| Crystal | Space group | System | Functional | Result |
|---|---|---|---|---|
| ordered Ba$_{0.5}$Ca$_{0.5}$InSn | P$\bar{3}$m1, trigonal | 119Sn nuclear gamma resonance (NGR) spectrum | r2SCAN meta-GGA | δ<sub>IS</sub> (Sn, rel. to CaSnO<sub>3</sub> or SnO<sub>2</sub>) 2.00 mm/s; ΔE<sub>Q</sub>(Sn) -0.17 mm/s; electric field gradient (EFG) V<sub>zz</sub> at tin nuclei 2.08 ×10²¹ V/m²; EFG asymmetry (Sn) 0.00 |
| CuAuZn5 | Imma | - | r2SCAN meta-GGA | 3d-projected electron count per Cu site in the occupied bands 9.8; occupied Cu 3d band centre relative to E<sub>F</sub> -3.47 eV; 5d-projected electron count per Au site in the occupied bands 9.8; occupied Au 5d band centre relative to E<sub>F</sub> -5.14 eV; 3d-projected electron count per Zn site in the occupied bands 10; occupied Zn 3d band centre relative to E<sub>F</sub> -7.81 eV |